{"formula": "HfSn2S6", "case": "2D slab", "xc": "LDA", "electron affinity (EA) [eV]": 5.9}
{"formula": "GeSb2Te4", "case": "sheet, +2% uniaxial strain along a shortest lattice vector, other dimensions held", "xc": "PBEsol", "remark": "doubtful", "electron affinity (EA) [eV]": 4.9}
{"formula": "Sn2S3Se", "case": "sheet", "xc": "r²SCAN-L", "electron affinity (EA) [eV]": 5.1}
{"formula": "MoWO6", "case": "2D slab, -0.8% in-plane biaxial strain", "xc": "r²SCAN", "remark": "doubtful", "electron affinity (EA) [eV]": 7.0}
{"formula": "Hf4Se3Te5", "case": "2D slab, -0.75% in-plane biaxial strain", "xc": "r²SCAN", "electron affinity (EA) [eV]": 4.8}
{"formula": "GeBiSbTe4", "case": "2D slab, +1.2% in-plane biaxial strain", "xc": "HLE17", "remark": "doubtful", "electron affinity (EA) [eV]": 6.2}
{"formula": "copper(II) chloride", "case": "2D slab, uniaxial strain of -1.2% in the sheet plane, transverse to the shortest primitive vector", "xc": "HSE03", "remark": "doubtful: this k-mesh is coarse for a metal", "electron affinity (EA) [eV]": 5.6}
{"formula": "NbSe2Cl2", "case": "2D slab, uniaxial strain of +2% in the sheet plane, transverse to the shortest primitive vector", "xc": "HLE17", "electron affinity (EA) [eV]": 5.5}
{"formula": "Sn2SeTe", "case": "2D slab", "xc": "PBEsol", "electron affinity (EA) [eV]": 3.6}
{"formula": "ZnSnSe2", "case": "2D slab, +2.4% in-plane biaxial strain", "xc": "PBEsol+D3(BJ)", "remark": "doubtful", "electron affinity (EA) [eV]": 4.3}
{"formula": "Pb5CdO6", "case": "2D slab, at the lattice parameters of CdSn5O6", "xc": "r²SCAN+rVV10", "remark": "doubtful", "electron affinity (EA) [eV]": 2.5}
{"formula": "Ga4TeSeS2", "case": "2D slab, uniaxial ε = +1.5% along the shortest lattice translation", "xc": "LDA", "remark": "doubtful", "electron affinity (EA) [eV]": 4.3}
{"formula": "HfS2", "case": "sheet", "xc": "HSE06@PBE", "electron affinity (EA) [eV]": 4.7}
{"formula": "MoWS4", "case": "2D slab", "xc": "r²SCAN", "electron affinity (EA) [eV]": 4.2}
{"formula": "InGaSSe", "case": "sheet, +1.5% biaxial strain in its plane", "xc": "HSE06@PBE", "electron affinity (EA) [eV]": 3.5}
{"formula": "CrOCl", "case": "sheet, +1% uniaxial strain in its plane, at right angles to a shortest lattice vector, other dimensions held", "xc": "LAK", "electron affinity (EA) [eV]": 4.9}